Simulation summary

[HSE06 ΔSCF on r²SCAN+rVV10 geometries] hydroxylated monoclinic ZrO2(-111), with 4.5 bridging OH per nm², surface Zr atom (bonded to 6 O and H; 1.3 Å below the adsorbate-free surface's top heavy atom) beside intact adsorbed SiH2I2, coverage 0.75 per nm² (remark: its lab check passed, but had no case like this; at best metastable, as a reacted form is lower; a bond of the surface opens; less sure for a transition metal in a compound): zirconium 3d5/2 core-electron binding energy shift (ΔCEBE) from the same level in the substrate = 0.21 eV